DFT results

| Formula | Symmetry | Case | Method | Nearest-neighbor Au-O distance (charge state +1) [Å] | off-centre displacement of the Au atom at charge +1 [Å] | Nearest-neighbor Au-O distance (charge state 0) [Å] | off-centre displacement of the Au atom at charge 0 [Å] | Nearest-neighbor Au-O distance (charge state -3) [Å] | off-centre displacement of the Au atom at charge -3 [Å] |
|---|---|---|---|---|---|---|---|---|---|
| α-MoO3 | Pnma | Au on Mo's site | HSE06 | 1.90 | 0.53 | 1.92 | 0.48 | 1.93 | 0.16 |